## Sr9Cu2Zn4O14(001) surface (#12), Zn termination above O, from the bulk band edges
hybrid DFT (HSE06) results
ionization energy: 5.24 eV